crystal & system & theory & remark & result \\
\hline
gaseous BMe2(CH2SiMe3) & - & PBE0-D3(BJ) & - & d$_{min}$(B-C), central atom to ligand 1.548 Å; upper end of the range of central B to ligand C distances 1.573 Å; intrinsic atomic orbital (IAO) charge of the central B atom 0.37 e; Q$_{Bader}$ of the central B 2.00 e \\
gaseous BMe2(OSiMe3)⁺ & doublet, cation of: dimethyl(trimethylsiloxy)borane & ωB97X-D3(BJ) & - & shortest B–C bond length (central atom to ligand) 1.607 Å; longest centre–ligand distance r$_{max}$(B–C) 1.718 Å; boron–oxygen distance 1.269 Å; ∠C–B–C 109 degrees; smallest C–B–O bond angle 120 degrees; maximum C–B–O valence angle 132 degrees \\
gaseous BMe3(PH3)⁻ & doublet, in loosely held pieces, anion of: trimethyl(phosphine)boron & ωB97X-D3(BJ) & the ion is at best metastable & shortest boron–carbon distance 1.634 Å; boron–phosphorus distance 3.257 Å \\